DFT results

Formula	Symmetry	System	Method	Remark	Result
CsCl-type HgLi	-	r2SCAN-relaxed structure	r2SCAN with spin–orbit coupling + Boltzmann transport with a constant relaxation time	the same calculation in r2SCAN missed its lab check on Hall coefficients for a constant mean free path	ordinary R_H at 295 K (low-field limit, negative if electron-like) -0.581 ×10⁻¹⁰ m³/C
PdTeI	P42/mmc	r2SCAN structure	r2SCAN + Boltzmann transport with a constant mean free path	this method missed its lab check; without dispersion, so weakly bound layers or chains may lie too far apart; so anisotropic that a polycrystal's value can lie far from the mean	ordinary R_H (B ∥ a, B → 0, 295 K) -4.85 ×10⁻¹⁰ m³/C; ordinary Hall coefficient R_0 in the low-field limit (T = 295 K, H ∥ c, negative for electrons) -168 ×10⁻¹⁰ m³/C; orientationally averaged weak-field ordinary Hall coefficient at 295 K -59.1 ×10⁻¹⁰ m³/C
Ni2VAl	Fm-3m	r2SCAN structure	PBEsol + Boltzmann transport with a constant mean free path	the same calculation in r2SCAN missed its lab check; the lattice has imaginary phonons at 295 K in one or more functionals	ordinary R_H at 295 K (low-field limit, negative if electron-like) 1.37 ×10⁻¹⁰ m³/C
Ga3Pt2	P-3m1, trigonal	r2SCAN-relaxed structure	r2SCAN with spin–orbit coupling + Boltzmann transport with a constant relaxation time	the same calculation in r2SCAN missed its lab check on Hall coefficients for a constant mean free path	ordinary R_H (B ∥ a, B → 0, 295 K) 4.68 ×10⁻¹⁰ m³/C; ordinary Hall coefficient R_0 in the low-field limit (T = 295 K, H ∥ c, negative for electrons) 4.34 ×10⁻¹⁰ m³/C; orientationally averaged weak-field ordinary Hall coefficient at 295 K 4.57 ×10⁻¹⁰ m³/C
Pd5GaAs	P4/mmm	r2SCAN structure	PBEsol + Boltzmann transport with a constant relaxation time	the same calculation in r2SCAN missed its lab check on Hall coefficients for a constant mean free path	ordinary R_H (B ∥ a, B → 0, 295 K) 4.79 ×10⁻¹⁰ m³/C; ordinary Hall coefficient R_0 in the low-field limit (T = 295 K, H ∥ c, negative for electrons) 0.028 ×10⁻¹⁰ m³/C; orientationally averaged weak-field ordinary Hall coefficient at 295 K 3.20 ×10⁻¹⁰ m³/C
AlB2-type LuB2	-	r2SCAN-relaxed structure	r2SCAN + Boltzmann transport with a constant relaxation time	this method missed its lab check on Hall coefficients for a constant mean free path	ordinary R_H (B ∥ a, B → 0, 295 K) 0.821 ×10⁻¹⁰ m³/C; ordinary Hall coefficient R_0 in the low-field limit (T = 295 K, H ∥ c, negative for electrons) 0.012 ×10⁻¹⁰ m³/C; orientationally averaged weak-field ordinary Hall coefficient at 295 K 0.551 ×10⁻¹⁰ m³/C
B2 LuZn	Pm-3m	r2SCAN structure	PBEsol + Boltzmann transport with a constant relaxation time	the same calculation in r2SCAN missed its lab check on Hall coefficients for a constant mean free path; the mean Hall coefficient's sign depends on the scattering that is assumed	ordinary R_H at 295 K (low-field limit, negative if electron-like) 0.655 ×10⁻¹⁰ m³/C
B2 AgMg	-	r2SCAN-relaxed structure	r2SCAN + Boltzmann transport with a constant relaxation time	this method missed its lab check on Hall coefficients for a constant mean free path	ordinary R_H at 295 K (low-field limit, negative if electron-like) -0.031 ×10⁻¹⁰ m³/C
PtLi2	P6/mmm, hexagonal	r2SCAN-relaxed structure	LAK + Boltzmann transport with a constant mean free path	the same calculation in r2SCAN missed its lab check; the lattice has imaginary phonons at 295 K in one or more functionals; a component's sign depends on the scattering that is assumed; so anisotropic that a polycrystal's value can lie far from the mean	ordinary R_H (B ∥ a, B → 0, 295 K) -2.14 ×10⁻¹⁰ m³/C; ordinary Hall coefficient R_0 in the low-field limit (T = 295 K, H ∥ c, negative for electrons) -4.20 ×10⁻¹⁰ m³/C; orientationally averaged weak-field ordinary Hall coefficient at 295 K -2.82 ×10⁻¹⁰ m³/C
Ni2SrP2	I4/mmm, tetragonal	r2SCAN-relaxed structure	r2SCAN + Boltzmann transport with a constant relaxation time	this method missed its lab check on Hall coefficients for a constant mean free path; a component's sign depends on the scattering that is assumed; so anisotropic that a polycrystal's value can lie far from the mean	ordinary R_H (B ∥ a, B → 0, 295 K) 0.593 ×10⁻¹⁰ m³/C; ordinary Hall coefficient R_0 in the low-field limit (T = 295 K, H ∥ c, negative for electrons) -0.403 ×10⁻¹⁰ m³/C; orientationally averaged weak-field ordinary Hall coefficient at 295 K 0.261 ×10⁻¹⁰ m³/C
Ru5Ta3B2	P4/mbm, tetragonal	r2SCAN-relaxed structure	HSE06 + Boltzmann transport with a constant relaxation time	the same calculation in r2SCAN missed its lab check on Hall coefficients for a constant mean free path; so anisotropic that a polycrystal's value can lie far from the mean	ordinary R_H (B ∥ a, B → 0, 295 K) -8.73 ×10⁻¹⁰ m³/C; ordinary Hall coefficient R_0 in the low-field limit (T = 295 K, H ∥ c, negative for electrons) 29.4 ×10⁻¹⁰ m³/C; orientationally averaged weak-field ordinary Hall coefficient at 295 K 3.97 ×10⁻¹⁰ m³/C
β-NbPd3	Pmmn	r2SCAN structure, axes c < a < b	HSE06 + Boltzmann transport with a constant mean free path	the same calculation in r2SCAN missed its lab check; a component's sign depends on the scattering that is assumed; so anisotropic that a polycrystal's value can lie far from the mean	ordinary R_H (B ∥ a, B → 0, 295 K) 2.71 ×10⁻¹⁰ m³/C; ordinary Hall effect (OHE) coefficient in a weak b-axis magnetic field at 295 K (negative for electrons) -2.31 ×10⁻¹⁰ m³/C; ordinary Hall coefficient R_0 in the low-field limit (T = 295 K, H ∥ c, negative for electrons) 4.73 ×10⁻¹⁰ m³/C; orientationally averaged weak-field ordinary Hall coefficient at 295 K 1.71 ×10⁻¹⁰ m³/C
Ru7B3	P63mc	r2SCAN structure	HSE06 + Boltzmann transport with a constant mean free path	the same calculation in r2SCAN missed its lab check	ordinary R_H (B ∥ a, B → 0, 295 K) -0.013 ×10⁻¹⁰ m³/C; ordinary Hall coefficient R_0 in the low-field limit (T = 295 K, H ∥ c, negative for electrons) 5.86 ×10⁻¹⁰ m³/C; orientationally averaged weak-field ordinary Hall coefficient at 295 K 1.94 ×10⁻¹⁰ m³/C
BiAuCa	F-43m, cubic	r2SCAN-relaxed structure	PBEsol + Boltzmann transport with a constant relaxation time	the same calculation in r2SCAN missed its lab check on Hall coefficients for a constant mean free path; without dispersion, so weakly bound layers or chains may lie too far apart	ordinary R_H at 295 K (low-field limit, negative if electron-like) -38.1 ×10⁻¹⁰ m³/C
Li4RhH5	I4/mmm	r2SCAN structure	r2SCAN + Boltzmann transport with a constant relaxation time	this method missed its lab check on Hall coefficients for a constant mean free path	ordinary R_H (B ∥ a, B → 0, 295 K) -0.556 ×10⁻¹⁰ m³/C; ordinary Hall coefficient R_0 in the low-field limit (T = 295 K, H ∥ c, negative for electrons) -5.36 ×10⁻¹⁰ m³/C; orientationally averaged weak-field ordinary Hall coefficient at 295 K -2.16 ×10⁻¹⁰ m³/C
WAs2	C2/m	r2SCAN structure, axes b < c < a	LAK + Boltzmann transport with a constant relaxation time	the same calculation in r2SCAN missed its lab check on Hall coefficients for a constant mean free path; a component's sign depends on the scattering that is assumed; so anisotropic that a polycrystal's value can lie far from the mean	orientationally averaged weak-field ordinary Hall coefficient at 295 K -1.79 ×10⁻¹⁰ m³/C